Bi3InSe6 [R3m] was studied in r2SCAN+rVV10, where its calculated density equals 7.18 g/cm³, its energy above the convex hull of competing phases equals 4 meV atom⁻¹ and its E_coh per atom equals 3.14 eV per atom.